Computed values

| compound | system | functional | remark | reaction energy with the products still adsorbed, referenced to the separated reactants [eV] |
|---|---|---|---|---|
| clean W(110) surface | reaction Hf(MeCp)2Me(OMe) → Hf(MeCp)2(OMe)* + Me* (Hf(MeCp)2Me(OMe) = methoxo(methyl)bis(methylcyclopentadienyl)hafnium) at a full inhibitor layer of acetylacetone (enol) (bound by Hacac → C5H7O2* + ½ H2; 2.7 per nm²), less one molecule per cell,, 1.48 nm² supercell | optB88-vdW//r2SCAN+rVV10 | not checked against measurements | -0.22 |